Calculated properties

isolated Sb adatom on Ru(0001), not reacted with the substrate by r2SCAN+rVV10 (remark: this method missed its lab check) → binding energy against the free atom (positive if bound) 4.71 eV
isolated Mo adatom on Al(111), not reacted with the substrate by PBEsol (remark: the same calculation in r2SCAN+rVV10 missed its lab check) → binding energy against the free atom (positive if bound) 3.65 eV
a single Au adatom on Co(0001), unreacted with the surface by RPBE (remark: the same calculation in r2SCAN+rVV10 missed its lab check) → binding energy against the free atom (positive if bound) 2.59 eV
single Ta adatom on bare θ-TaN(0001), ending in Ta, not reacted with the substrate by PBEsol (remark: the same calculation in r2SCAN+rVV10 missed its lab check) → binding energy against the free atom (positive if bound) 7.35 eV
a single Sb adatom on bare TiN(111), ending in Ti, unreacted with the surface by r2SCAN+rVV10 (remark: this method missed its lab check; the slab's magnetism may be an artefact) → binding energy against the free atom (positive if bound) 4.82 eV
single W adatom on α-cristobalite SiO2(101) with 4.9 NH2 per nm², not reacted with the substrate by rev-vdW-DF2 (remark: the same calculation in r2SCAN+rVV10 missed its lab check; may include a change of the surface itself; rests on an intact structure that is metastable against reacting with the surface; the surface is metastable, as it has a lower form) → binding energy against the free atom (positive if bound) 1.23 eV
isolated Rh adatom on Ag(111), not reacted with the substrate by r2SCAN+rVV10 (remark: this method missed its lab check) → binding energy against the free atom (positive if bound) 2.78 eV
single Ir adatom on unpassivated W-terminated WC(0001), not reacted with the substrate by r2SCAN+rVV10 (remark: this method missed its lab check) → binding energy against the free atom (positive if bound) 7.34 eV
isolated Ag adatom on Ta(110), not reacted with the substrate by RPBE (remark: the same calculation in r2SCAN+rVV10 missed its lab check) → binding energy against the free atom (positive if bound) 2.59 eV
single Pt adatom on the Pt(111) surface, not reacted with the substrate by RPBE (remark: the same calculation in r2SCAN+rVV10 missed its lab check) → binding energy against the free atom (positive if bound) 3.87 eV
lone Ru atom adsorbed on H-covered Si(100)-2×1 (two H per dimer, one on each Si atom), with any surface reaction taken into account by rev-vdW-DF2 (remark: the same calculation in r2SCAN+rVV10 missed its lab check; an atom lies within the surface; it reacts with the surface, and a lower structure may well be missing) → binding energy against the free atom (positive if bound) 4.75 eV
single Ru adatom on hydroxylated α-Al2O3(0001), with 15.3 bridging OH per nm², not reacted with the substrate by r2SCAN+rVV10 (remark: this method missed its lab check; rests on an intact structure that is metastable against reacting with the surface) → binding energy against the free atom (positive if bound) 1.01 eV